DFT results

We ran LDA on Y2Au2Ga in Cmmm and found that its N(E) within ~0.2 eV of EF is 0.642 states/eV per atom.
When tetragonal LaAgOSe in P4/nmm, tetragonal (+2% uniaxial strain along [001]) is calculated with HSE06, the volume per atom is 20.3 Å^3/atom.